bond scission of adsorbed CH3CHCH that gives CH3CCH* and H* on molybdenum (111) | r2SCAN+rVV10//rev-vdW-DF2 (remark: the same calculation in rev-vdW-DF2 missed its lab check) | activation barrier from the adsorbed reactant: 0.36 eV
elementary step Al(N(CH3)2)(Cp)* → Al(Cp)* + N(CH3)2* on the Al/Ni termination of NiAl(110) | rev-vdW-DF2 (remark: this method missed its lab check) | activation barrier from the adsorbed reactant: 0.70 eV
elementary step Rh(acac)(CO)* → Rh(CO)* + acac* over Rh(111), acac: acetylacetonate | rev-vdW-DF2 (remark: this method missed its lab check) | activation barrier from the adsorbed reactant: 0.98 eV
reaction Ru(cyclo[C(CH(CH3)2)CHCHC(CH2)CHCH])* → Ru* + cyclo[C(CH(CH3)2)CHCHC(CH2)CHCH]* on Ru(0001) | r2SCAN+rVV10//rev-vdW-DF2 (remark: the same calculation in rev-vdW-DF2 missed its lab check) | activation barrier from the adsorbed reactant: 0.38 eV